First-principles data

| formula | symmetry | system | functional | remark | result |
|---|---|---|---|---|---|
| (101) surface of α-cristobalite SiO2 with a single-silanol density of 4.9 nm⁻² | - | etch step (*O)3SiF + HCl(g) + NH3(g) → (*O)2SiClF + *OH + NH3(g) (HCl breaking the Si-O back bond, with NH3 as the proton's relay), 1.63 nm² cell | RPBE//r2SCAN+rVV10 | not checked against measurements; the product is barely a minimum | reaction energy ΔEr (free reactants to adsorbed products, desorption excluded) 1.03 eV |
| Si–P rupture in SiH2(OH)–PH2 by NH2O⁻ in aqueous medium (cluster model, Si:P) | - | 3 further explicit waters, etchant at 1 mol/L, associative path | DLPNO-CCSD(T)/CBS//B3LYP-D4 plus ωB97M-V/SMD solvation | this method missed its lab check | product-complex free energy at 25 °C, referenced to the free reactants -80.8 kJ mol⁻¹ |
| hydroxylated (-111) facet of m-HfO2 bearing 2.3 terminal and 2.3 bridging OH groups plus 2.3 adsorbed H2O per nm² | - | N atom (in C8H25N4Sn; bonded to 2 C and Sn; one of 2 alike) of reacted Sn(NMe2)4 (turned into C8H25N4Sn (with H from the slab, on Hf and O)), coverage 0.76 per nm² | r2SCAN ΔSCF on r2SCAN+rVV10 geometries | its lab check passed, but had no case like this; other products may be lower | N 1s core-level binding energy (CLBE, from the surface's pre-adsorption vacuum level, aligned to one measured peak) 402.50 eV |
| wurtzite GaN | - | Fe substitutional on Ga paired with interstitial F, charge -1, spin 5/2, about Cs symmetry, nucleus: N with 3 Ga at 1.90 to 1.99 Å and 1 Fe at 2.04 Å, 2.04 Å from the atom with the most spin, mean of 2 alike | HSE | - | ¹⁴N principal hyperfine coupling constant (smallest in magnitude) 4.14 MHz; principal component of A(¹⁴N) with the second-largest magnitude 4.60 MHz; ¹⁴N HFC tensor principal value of greatest magnitude 8.41 MHz; part of the ¹⁴N hyperfine constant a_iso due to core-electron spin polarization -1.45 MHz |
| amorphous indium gallium zinc oxide with an atomic ratio of In:Ga:Zn = 2:3:1 | - | O atom (bonded to 1 In, 1 Ga and 2 Zn; 2.95 Å from the defect) at interstitial H (charge -1; as H on metal; nearest metals Ga at 1.7 Å, Zn at 1.7 Å, Ga at 2.5 Å, In at 3.5 Å and In at 3.6 Å) | r²SCAN | such values missed their lab check; a learned potential made the glass; usually not the lowest form at this charge; includes a lasting rearrangement of the glass | NQCC C_Q for ¹⁷O -1.23 MHz; electric field gradient asymmetry parameter 0.72 |
| Hf2Si2O5N2 in the amorphous state | - | reaction Hf-O + H2 → Hf-H + H-O of one molecule with one Hf-O bond, at one 2.11 Å bond picked for a low product, with the attacked Hf bonded to 4 O and 2 N, and the leaving O to 3 Hf at angles of 91° and 122° to the bond | PBE0-D3(BJ) on r2SCAN+rVV10 geometries | a learned potential made the glass | theoretical Γ-point band gap of the cell before the molecule is introduced 4.85 eV; theoretical zone-center band gap of the supercell with the intact molecule next to the reaction site 4.95 eV; theoretical zone-center band gap of the transition-state supercell 4.97 eV; theoretical cell bandgap at the Γ point after the reaction 4.91 eV |
| bare AlN(10-10) surface with no adsorbates | - | band of the antisymmetric N-C stretch of CH3 bonded to N (one mode per cell) at the reacting site after the step SiMe3(NMe2) → SiMe3* + NMe2*, 0.9 nm² cell | r2SCAN+rVV10 | not checked against measurements; the product may have lower forms | IIR per cell (E ⊥ surface) 0.3 km/mol |
| Aurivillius-phase Bi2O9SrTa2 | Cmc21 | interstitial B, in the growth that favours it most, with chemical potentials relative to the elements of -3.26 eV for B | r2SCAN with HSE06 band edges | a lower state may be missing; not checked against measurements | E_f(q = +3, EF = E_VBM) -6.59 eV; E_f(q = +1, EF = E_VBM) 0.51 eV; formation energy ΔEf with the Fermi level at the center of the bandgap -0.94 eV |